crystal  theory  shortest interatomic distance across the interface [Å]
trigonal SiO2(10-10) with a CaCd2Sb2(0001) overlayer  r2SCAN+rVV10  2.09